{"formula": "Cr2TiO4", "sg": "I41/amd", "case": "at 300 K", "xc": "r²SCAN+U", "force from third-order IFCs as % of that from second-order IFCs at classical thermal displacements": 17, "percentage of the inverse lifetime of heat-carrying phonons due to four-phonon collisions": 23, "wave-like tunneling share of κ_L in percent": 7}
{"formula": "Cu2Ti3O8", "sg": "C2/m", "xc": "r2SCAN", "RMS atomic displacement (O, a axis, 298 K) [Å]": 0.079, "rms vibrational amplitude of O in the b direction at 298 K [Å]": 0.072, "O c-axis RMS displacement at 298 K [Å]": 0.077}
{"formula": "Ba₂Cu₃VS₆", "sg": "C2/c", "xc": "r2SCAN", "ε_∞": 7.98, "vibrational part of the static dielectric constant": 10.3, "refractive index": 2.83, "refractive index anisotropy (Δn)": 0.305, "normal-incidence reflectance below the band gap": 0.228, "electronic polarizability α_e [Å³ per formula unit]": 44.0}
{"formula": "InF₃", "sg": "R3̄c", "xc": "r2SCAN", "pressure shift rate of the highest-frequency vibrational mode [cm-1/GPa]": -5.7, "Grüneisen constant of the highest-frequency vibration": -0.15, "minimum Grüneisen coefficient of vibrational modes with wavenumbers of at least 50 cm-1": -0.9, "bulk modulus B [GPa]": 16}